First-principles data

LAK ΔSCF on r2SCAN geometries gives a Ga atom (neighbours O at 1.80, 1.84 and 1.93 Å; H at 1.65 Å; nearest metal Zn at 3.05 Å; 1.65 Å from the defect) at an O vacancy holding one H (charge +1; as H on metal; the missing O was bonded to 1 In, 1 Ga and 2 Zn; nearest metals Ga at 1.9 Å, Zn at 2.1 Å, Zn at 2.5 Å, In at 2.6 Å and Ga at 3.5 Å) in amorphous InGaZnO$_{4}$ cooled from the melt at 3 K/ps (remark: not checked against measurements; a learned potential made the glass; without the cell's charged background, about 0.2 eV higher per unit of positive charge) a core-level Ga 2p binding-energy shift (relative to its element's mean in the defect-free film) of -0.04 eV.

r2SCAN on r2SCAN+rVV10 geometries gives a vacuum-separated HfO$_{2}$ (011) slab containing 8 cation planes and constructed from the non-centrosymmetric orthorhombic structure (space group Pca2_1) (polar axis c, with 3 × (O replaced by 2 F) on each face per 37 Å² cell) (remark: not checked against measurements; includes the effect of the field from its faces' net charge) an excess energy per surface area (mean of both faces, relative to the crystal and free HF and H2O at 0 K) of -0.791 J/m² and an energy relative to the bulk monoclinic (P21/c) phase and free HF and H2O at 0 K of -167.6 meV per cation.

ωB97M-V//r2SCAN+rVV10 predicts that the reaction O-H* + Hf(NEtMe)4 → O-Hf(NEtMe)3* + HNEtMe (Hf(NEtMe)4 = tetrakis(ethylmethylamido)hafnium) at a full inhibitor layer of acetic acid (bound by AcOH + OH* → C2H3O2* + H2O; 3.4 per nm²), less one molecule per cell, on non-crystalline SiO$_{2}$ with 4.1 surface OH groups per square nanometer (1.45 nm² cell) (remark: not checked against measurements; one patch of a glass that a learned potential made; the slab has a lower form) has a reaction energy (from the separated reactants to the adsorbed products) of -2.41 eV.

transition-state theory on rev-vdW-DF2//r2SCAN+rVV10 predicts that the reaction [C5H6O2]H* + TiCl4 → [C5H6O2]TiCl3* + HCl at a full inhibitor layer of acetylacetone (enol) (bound by Hacac → C5H7O2* + ½ H2; 2.5 per nm²) on bare (0001) face of ruthenium (1.57 nm² cell, gas at 10 Pa) (remark: not checked against measurements; from a constrained structure, not a true saddle; the top may be a constrained point on the way into the layer; with estimated vibrations) has a Arrhenius activation energy of the reaction from the adsorbed state (250 °C) of 0.35 eV, a log10 of the rate constant of the reaction from the adsorbed state in s⁻¹ (250 °C) of 9.7 and a log10 of the reaction probability per collision (250 °C) of -2.6.

r2SCAN+rVV10 gives Si(OEt)4 adsorbed on bare Si(100), with buckled dimers (p(2×2)) (coverage 0.85 per nm², reacted: split into SiC6H15O3 (on Si) and C2H5O (on Si), 1 Si-O and 1 C-H bonds opened and 1 Si-H bond formed) (remark: this method missed its lab check; other products may be lower) a reactive adsorption energy from the gas (negative if exothermic) of -2.34 eV.

HSE06 (relaxed in HSE06) predicts that a water impurity in amorphous Ga$_{2}$O$_{3}$ (one extra H2O, in molecular form or as two OH groups) (at a site beside a void where it rests at charge 0 as two hydroxyls, with O bonded to Ga at 1.92 Å, Ga at 1.94 Å, and O bonded to Ga at 1.88 Å, Ga at 1.95 Å, Fermi level at the conduction band minimum, against water vapour) (remark: a learned potential made the glass; not checked against measurements, and a related check on crystals missed; without dispersion; one site in one model) has a formation energy (charge 0) of -0.24 eV.